DFT results

Calculations on Zr<sub>3</sub>Rh<sub>2</sub>IrZn<sub>3</sub> [#189] with DFT (r2SCAN) yield a Zr-4d N(E<sub>F</sub>) per eV per Zr atom of 1.09, a Rh-4d N(E<sub>F</sub>) per eV per Rh atom of 0.32, an Ir-5d N(E<sub>F</sub>) per eV per Ir atom of 0.60 and a Zn-3d N(E<sub>F</sub>) per eV per Zn atom of 0.014.